DFT results

GaPd₂Mg (space group P4/mmm, no. 123); HISS (remark: doubtful: it relaxed to a cell whose proportions differ from the given one's by over 8%); computed energy gap 0.00 eV
ZnCd₂MgSe₄ (space group Pm, no. 6), at 1 GPa; GW (G0W0@r2SCAN); computed energy gap 2.37 eV
TaSnZrSe₄Te₂ (space group Cm, no. 8); DFT-PBEsol; computed energy gap 0.00 eV
CaCN2 (space group R-3m); DFT-HSE06; computed energy gap 4.75 eV
Pb₄SeS₂Te (space group Pmmm, no. 47); DFT (LDA) (remark: doubtful: the gap is so narrow that the bands may be crossed or inverted); computed energy gap 0.02 eV
Th2NAsO (space group P3m1), +0.5% biaxial strain in the (0001) plane; PBE0; computed energy gap 2.24 eV
PbSrBrCl₃ (space group Pmm2, no. 25); DFT-HSE06; computed energy gap 4.04 eV
K2CaH3F (space group Immm), +1% biaxial strain in the (001) plane; mBJ; computed energy gap 5.67 eV
GaAl5SbAs5 (space group P3m1); DFT-HSE06; computed energy gap 0.93 eV
Mg3MnO4 (space group Pm-3m); r2SCAN+rVV10; computed energy gap 2.15 eV
TiSc₇ (space group P-6m2, no. 187); DFT-PBEsol; computed energy gap 0.00 eV
BiRuLaO₆ (space group P312, no. 149); DFT-r2SCAN; computed energy gap 0.84 eV
PdTi (space group P2₁/m, no. 11); DFT-HSE06; computed energy gap 0.00 eV
NiCaBa (space group P2₁/m, no. 11), -2% uniaxial strain along [100]; DFT-HSE06; computed energy gap 0.00 eV
Sr₂Cs₂AsSb (space group P4mm, no. 99); DFT-HSE06; computed energy gap 1.74 eV
InScY₂N₄ (space group Cmmm, no. 65); DD-RSH-CAM; computed energy gap 1.93 eV
HgZn₂CdSTe₃ (space group Amm2, no. 38); rSCAN; computed energy gap 0.46 eV
Co4NbV3 (space group I4/mmm); r2SCAN+rVV10; computed energy gap 0.00 eV
RhNaSe₂ (space group R3m, no. 160), on the lattice of AgRhSe2; DFT-HSE06; computed energy gap 1.71 eV
Sr₄O₂I₃Br (space group Cm, no. 8); DSH; computed energy gap 5.79 eV
InGaSSe (space group R3m), -3% biaxial strain in the (0001) plane, other dimensions held; HSE06+D3(BJ); computed energy gap 1.92 eV
Al₃AgAs₂Te₂ (space group P-4m2, no. 115), +0.8% biaxial strain in the (100) plane; DD-RSH-CAM; computed energy gap 1.67 eV
K2PBr5 (space group I4mm); DFT-HSE06; computed energy gap 3.13 eV
AlKTe₂ (space group I-42d, no. 122); DSH; computed energy gap 3.57 eV